Computed values

We ran PBEsol on an isolated Ru adatom at the B-type step of Ru(0001), triangular microfacet, with every third step-edge site occupied by Ti (remark: the same calculation in r2SCAN+rVV10 missed its lab check on metal adatoms; functionals disagree on its spin; the added element's arrangement is assumed; one such structure, met by chance) and found that its adsorption energy from the free atom, once it has entered or rearranged the surface is -7.334 eV.

We ran r2SCAN+rVV10 on a single adsorbed Cu atom on Cu(100) surface-alloyed with Sb to 25% of the top layer (remark: this method missed its lab check on metal adatoms; the added element's arrangement is assumed; one such structure, met by chance) and found that its adsorption energy from the free atom, once it has entered or rearranged the surface is -3.769 eV.

When one adsorbed Mo atom on an Ag(110) substrate is calculated with r2SCAN+rVV10 (remark: this method missed its lab check on metal adatoms; one such structure, met by chance), the adsorption energy from the free atom, once it has entered or rearranged the surface is -2.813 eV.

When one Ni adatom on H/Si(100)-(2×1) with H–Si–Si–H dimers is calculated with r2SCAN+rVV10 (remark: this method missed its lab check on metal adatoms; one such structure, met by chance), the adsorption energy from the free atom, once it has entered or rearranged the surface is -4.179 eV.